DFT results

Compound & Case & Functional & Remark & Result \\
\hline
a-InGaZnO$_4$ cooled at a rate of 270 × 10¹² K/s & O atom (bonded to 2 In and 1 Zn; 3.11 Å from the defect) at an O vacancy holding one H (charge +1; as H on metal; the missing O was bonded to 2 In and 1 Zn; nearest metals Zn at 1.9 Å, In at 2.1 Å, In at 2.3 Å, Ga at 3.2 Å and Ga at 3.3 Å) & HSE06 on r²SCAN geometries & such values missed their lab check; a learned potential made the glass & quadrupole coupling C_Q of ¹⁷O 6.20 MHz \\
amorphous InGaZnO_x (In/Ga/Zn molar ratio 2/2/1) & O atom (bonded to 2 In and 2 Ga at 1.95 to 2.29 Å), defect-free, quenched sample 7 & r²SCAN & such values missed their lab check; a learned potential made the glass & quadrupole coupling C_Q of ¹⁷O 3.59 MHz; field-gradient asymmetry η 0.41 \\
a-In-Ga-O (cation ratio In:Ga = 1:1) & O atom (bonded to 2 In and 2 Ga; to 2 In and 1 Ga without the defect; 3.41 Å from the defect) at interstitial H (charge -1; as a hydroxyl; nearest metals In at 2.4 Å, In at 2.5 Å, Ga at 2.8 Å, In at 2.9 Å and In at 3.0 Å) & HSE06 on r²SCAN geometries & such values missed their lab check; a learned potential made the glass; it may ionize in a larger cell; metals trap two of the electrons, and in HSE06 such forms are almost never as stable as charge +1; includes a lasting rearrangement of the glass & quadrupole coupling C_Q of ¹⁷O 1.82 MHz \\
amorphous In-Ga-Zn oxide (In:Ga:Zn = 5:1:3) & O atom (neighbours Zn at 1.89 Å (which has 3 O), In at 2.18 Å (5 O), In at 2.27 Å (5 O), In at 2.27 Å (5 O); 2.61 Å from the defect) at an O vacancy (charge +2; the missing O was bonded to 2 In and 2 Zn; nearest metals Zn at 2.3 Å, In at 2.6 Å, Zn at 2.8 Å, In at 2.8 Å and Ga at 3.1 Å) & LAK on r²SCAN geometries & such values missed their lab check; a learned potential made the glass; includes a lasting rearrangement of the glass & quadrupole coupling C_Q of ¹⁷O -2.05 MHz; field-gradient asymmetry η 0.74 \\
a-In-Zn-O (cation ratio In:Zn = 1:1) & O atom (bonded to 4 In; 2.57 Å from the defect) at an O vacancy holding one H (charge +1; as H on metal; the missing O was bonded to 3 In and 1 Zn; nearest metals Zn at 2.0 Å, In at 2.2 Å, In at 2.2 Å, In at 2.7 Å and Zn at 3.3 Å) & HSE06 on r²SCAN geometries & such values missed their lab check; a learned potential made the glass & quadrupole coupling C_Q of ¹⁷O 2.80 MHz \\
amorphous InGaZnO_x (In/Ga/Zn molar ratio 1/1/2) & O atom (bonded to 1 Ga and 3 Zn; 2.71 Å from the defect) at interstitial H (charge -1; as a hydroxyl; nearest metals Zn at 2.3 Å, Zn at 2.4 Å, In at 2.5 Å, Ga at 2.6 Å and Ga at 2.8 Å) & LAK on r²SCAN geometries & such values missed their lab check; a learned potential made the glass; it may ionize in a larger cell; metals trap two of the electrons, and in HSE06 such forms are almost never as stable as charge +1 & quadrupole coupling C_Q of ¹⁷O -2.79 MHz \\
amorphous In-Ga oxide (In:Ga = 3:1) & O atom (bonded to 2 In and 1 Ga; 2.94 Å from the defect) at interstitial H (charge -1; as H on metal; nearest metals In at 1.8 Å, In at 1.9 Å, Ga at 3.1 Å, In at 3.2 Å and In at 3.4 Å) & HSE06 on r²SCAN geometries & such values missed their lab check; a learned potential made the glass; usually not the lowest form at this charge; includes a lasting rearrangement of the glass & quadrupole coupling C_Q of ¹⁷O 4.85 MHz \\
amorphous InGaZnO_x (In/Ga/Zn molar ratio 3/1/1) & O atom (bonded to 4 In; 3.95 Å from the defect) at interstitial H (charge +1; as a hydroxyl; nearest metals Zn at 2.4 Å, In at 2.6 Å, Ga at 2.7 Å, In at 3.1 Å and In at 3.1 Å) & LAK on r²SCAN geometries & such values missed their lab check; a learned potential made the glass & quadrupole coupling C_Q of ¹⁷O -1.71 MHz \\
amorphous In-Zn oxide (In:Zn = 1:3) & O atom (bonded to 2 In and 2 Zn; 3.81 Å from the defect) at an O vacancy (charge +2; the missing O was bonded to 2 In and 2 Zn; nearest metals Zn at 1.8 Å, Zn at 2.4 Å, In at 2.6 Å, Zn at 2.6 Å and In at 2.7 Å) & HSE06 on r²SCAN geometries & such values missed their lab check; a learned potential made the glass & quadrupole coupling C_Q of ¹⁷O 2.40 MHz \\
amorphous InGaZnO_x (In/Ga/Zn molar ratio 5/1/6) & O atom (bonded to 2 In and 2 Zn; 2.53 Å from the defect) at an O vacancy holding one H (charge +1; as H on metal; the missing O was bonded to 2 In and 2 Zn; nearest metals Zn at 2.0 Å, In at 2.2 Å, Zn at 2.2 Å, In at 2.3 Å and Ga at 3.7 Å) & HSE06 on r²SCAN geometries & such values missed their lab check; a learned potential made the glass; the sign means little, as η is near 1 & quadrupole coupling C_Q of ¹⁷O -2.86 MHz \\
a-Ga-Zn-O (cation ratio Ga:Zn = 1:2) & O atom (bonded to 2 Ga and 1 Zn; 2.72 Å from the defect) at interstitial H (charge -1; as H on metal; nearest metals Zn at 1.6 Å, Zn at 1.8 Å, Ga at 2.8 Å, Ga at 2.9 Å and Ga at 3.1 Å) & r²SCAN & such values missed their lab check; a learned potential made the glass; usually not the lowest form at this charge & quadrupole coupling C_Q of ¹⁷O 5.16 MHz; field-gradient asymmetry η 0.64 \\
a-In-Zn-O (cation ratio In:Zn = 5:1) & O atom (bonded to 3 In; 3.70 Å from the defect) at an O vacancy (charge +2; the missing O was bonded to 2 In and 1 Zn; nearest metals In at 1.9 Å, Zn at 2.0 Å, In at 2.2 Å, In at 3.0 Å and In at 3.2 Å) & r²SCAN & such values missed their lab check; a learned potential made the glass; the structure isn't a minimum in HSE06 & quadrupole coupling C_Q of ¹⁷O 5.28 MHz; field-gradient asymmetry η 0.46 \\
amorphous InGaZnO_x (In/Ga/Zn molar ratio 1/3/2) & O atom (bonded to 1 In, 1 Ga and 2 Zn; 3.03 Å from the defect) at an O vacancy holding one H (charge -1; as H on metal; the missing O was bonded to 2 In and 1 Ga; nearest metals In at 1.4 Å, In at 1.8 Å, Ga at 2.3 Å, Zn at 3.4 Å and Zn at 3.4 Å) & HSE06 on r²SCAN geometries & such values missed their lab check; a learned potential made the glass; metals trap two of the electrons, and in HSE06 such forms are almost never as stable as charge +1 & quadrupole coupling C_Q of ¹⁷O -3.62 MHz \\
amorphous InGaZnO_x (In/Ga/Zn molar ratio 4/2/3) & O atom (bonded to 2 Ga and 1 Zn; 2.61 Å from the defect) at an O vacancy holding one H (charge -1; as H on metal; the missing O was bonded to 2 In and 1 Ga; nearest metals Ga at 1.7 Å, In at 2.1 Å, Zn at 2.7 Å, In at 3.4 Å and Zn at 3.5 Å) & LAK on r²SCAN geometries & such values missed their lab check; a learned potential made the glass; it may ionize in a larger cell; metals trap two of the electrons, and in HSE06 such forms are almost never as stable as charge +1; includes a lasting rearrangement of the glass & quadrupole coupling C_Q of ¹⁷O 3.60 MHz \\
amorphous In-Ga-Zn oxide (In:Ga:Zn = 2:1:1) & O atom (bonded to 2 In and 2 Zn; 3.81 Å from the defect) at interstitial H (charge +1; as a hydroxyl; nearest metals Ga at 2.4 Å, In at 2.7 Å, In at 2.8 Å, Ga at 2.9 Å and Zn at 3.0 Å) & LAK on r²SCAN geometries & such values missed their lab check; a learned potential made the glass & quadrupole coupling C_Q of ¹⁷O -2.46 MHz \\
a-In-Zn-O (cation ratio In:Zn = 2:1) & O atom (of a hydroxyl; neighbours In at 2.13 Å (which has 6 O), In at 2.22 Å (6 O); H at 0.991 Å; 0.99 Å from the defect) at interstitial H (charge -1; as a hydroxyl; nearest metals In at 2.6 Å, Zn at 2.7 Å, In at 2.7 Å, In at 2.7 Å and Zn at 2.8 Å) & r²SCAN & such values missed their lab check; a learned potential made the glass; it may ionize in a larger cell; metals trap two of the electrons, and in HSE06 such forms are almost never as stable as charge +1 & quadrupole coupling C_Q of ¹⁷O -4.65 MHz; field-gradient asymmetry η 0.27 \\
a-In-Ga-O (cation ratio In:Ga = 2:1) & O atom (bonded to 4 In; 4.00 Å from the defect) at interstitial H (charge +1; as a hydroxyl; nearest metals In at 2.6 Å, In at 2.6 Å, In at 2.9 Å, In at 3.2 Å and Ga at 3.4 Å) & LAK on r²SCAN geometries & such values missed their lab check; a learned potential made the glass & quadrupole coupling C_Q of ¹⁷O -3.25 MHz \\
In$_2$O$_3$ with an amorphous structure & O atom (bonded to 4 In; 2.95 Å from the defect) at interstitial H (charge -1; as H on metal; nearest metals In at 2.0 Å, In at 2.0 Å, In at 2.6 Å, In at 2.8 Å and In at 3.4 Å) & HSE06 on r²SCAN geometries & such values missed their lab check; a learned potential made the glass; usually not the lowest form at this charge & quadrupole coupling C_Q of ¹⁷O -3.59 MHz \\
amorphous InGaZnO_x (In/Ga/Zn molar ratio 1/3/6) & O atom (bonded to 1 Ga and 3 Zn; to 2 Ga and 2 Zn without the defect; 3.35 Å from the defect) at interstitial H (charge +1; as a hydroxyl; nearest metals Zn at 2.4 Å, Ga at 2.4 Å, Ga at 2.5 Å, Ga at 2.5 Å and Zn at 2.6 Å) & r²SCAN & such values missed their lab check; a learned potential made the glass; includes a lasting rearrangement of the glass; the sign means little, as η is near 1 & quadrupole coupling C_Q of ¹⁷O 2.03 MHz; field-gradient asymmetry η 0.97 \\